First-principles data

Formula; Case; Theory; Remark; Result
Cu substituting for Al at the Σ3 (112)[1-10] symmetric tilt grain boundary in CsCl-type RuAl; 1.15 solute atoms/nm²; r2SCAN meta-GGA; a lower, rearranged form isn't counted; "nearest-neighbor Cu-Al distance (shortest) 2.53 Å; nearest-neighbor Cu-Ru distance (shortest) 2.56 Å; net Bader charge of the Cu solute atom -0.11 e; GB expansion along the plane normal, referenced to the clean GB -0.02 Å"
Cu at the Σ5 (310)[001] symmetric tilt grain boundary of Al (fcc); interstitial site, solute coverage 3.96 atoms/nm²; r2SCAN meta-GGA; -; "nearest-neighbor Cu-Al distance (shortest) 2.42 Å; GB expansion along the plane normal, referenced to the clean GB 0.39 Å"